[PW6B95-D3(BJ)//ωB97X-D3(BJ)] homogeneous gas-phase reaction of the Sb(N(CH3)2)3 precursor with SiH4 (silylated product Sb(N(CH3)2)2(SiH3), byproduct HN(CH3)2) (remark: not checked against measurements): activation enthalpy at 298 K (from separated reactants, singlet path) = 113.5 kJ/mol
[HSE06 at r2SCAN's lattice] ZnO, complex formed by N replacing O and Cu replacing Zn, charge 0, Cs symmetry, local vibrational mode: the only one, mainly a stretch of Cu-N (remark: its lab check passed, but had no case like this; may lie within the host's longitudinal optical band): harmonic wavenumber = 658 cm-1
[collision theory for hard spheres 5 Å across] Hf(CH3O)3(HCHO) + H2O abstraction channel of the gas-phase Hf(CH3O)4 + OH reaction (remark: not checked against measurements; no saddle was found, and the real rate may be far lower): log10 of an upper bound on the rate constant in cm³ molecule⁻¹ s⁻¹ (100 °C, high-pressure limit) = -9.3, log10 of an upper bound on the rate constant in cm³ molecule⁻¹ s⁻¹ (200 °C, high-pressure limit) = -9.2, log10 of an upper bound on the rate constant in cm³ molecule⁻¹ s⁻¹ (300 °C, high-pressure limit) = -9.2, log10 of an upper bound on the rate constant in cm³ molecule⁻¹ s⁻¹ (400 °C, high-pressure limit) = -9.1
[r2SCAN-D4/SMD//B3LYP-D4 with no outer waters] reaction [Cr(H2O)6]³⁺ + Br⁻ ⇌ [CrBr(H2O)5]²⁺ + H2O in aqueous solution (remark: the same calculation in ωB97M-V/SMD missed its lab check; the method's mean absolute error on like measurements is 10.1 log units): log10 of the binding constant at 25 °C = 9.1
[r2SCAN+rVV10] α-cristobalite SiO2(101) at a surface fluorine coverage of 4.9 nm⁻², surface Si atom (bonded to F and 3 O, and to N of the adsorbate; 1.2 Å below the adsorbate-free surface's top heavy atom) beside reacted Zr(NMe2)4 (split into C6H18FN3Zr (with F from the slab, on O and Si) and C2H6N (on Si)), coverage = 0.61/nm2 (remark: other products may be lower): bond length Si-F = 1.63 Å, shortest bond length Si-O = 1.65 Å, longest bond length Si-O = 1.71 Å, bond length Si-N (to the adsorbate) = 1.92 Å
[G0W0@ωB97X-D3(BJ)//ωB97X-D3(BJ)] gaseous CrOF3, name: trifluorooxochromium (remark: not checked against measurements): binding energy of occupied level 1 (counted from the highest, with levels of like energy grouped) = 12.1 eV, binding energy of occupied level 2 (counted from the highest, with levels of like energy grouped) = 14.7 eV, binding energy of occupied level 3 (counted from the highest, with levels of like energy grouped) = 15.1 eV, binding energy of occupied level 4 (counted from the highest, with levels of like energy grouped) = 15.5 eV, binding energy of occupied level 5 (counted from the highest, with levels of like energy grouped) = 16.0 eV, binding energy of occupied level 6 (counted from the highest, with levels of like energy grouped) = 16.7 eV
[HSE06] monoclinic HfO2 in P2_1/c, #14, complex formed by S replacing O and Lu replacing Hf, charge 0, spin 1/2, on the O site with 3 Hf at a mean 2.08 Å, about C1 symmetry, nucleus: O with 2 Hf at 2.02 to 2.08 Å and 1 Lu at 2.17 Å, 3.06 Å from the atom with the most spin (remark: this charge is never the stable one): principal ¹⁷O hyperfine value (smallest in size) = -2.92 MHz, principal ¹⁷O hyperfine value (middle in size) = -2.98 MHz, principal ¹⁷O hyperfine value (largest in size) = -12.3 MHz, core-polarization part of the isotropic ¹⁷O hyperfine coupling = 2.36 MHz
[binary-encounter-Bethe (BEB) theory on G0W0 levels//ωB97X-D3(BJ)] gaseous ZrCl2(OiPr), name: dichloro(isopropoxo)zirconium (remark: not checked against measurements): electron-impact ionization rate coefficient (Maxwellian electrons, kT = 2 eV) = 7.1e-16 m³/s, electron-impact ionization rate coefficient (Maxwellian electrons, kT = 3 eV) = 5e-15 m³/s, electron-impact ionization rate coefficient (Maxwellian electrons, kT = 5 eV) = 3.1e-14 m³/s, electron-impact ionization rate coefficient (Maxwellian electrons, kT = 10 eV) = 1.6e-13 m³/s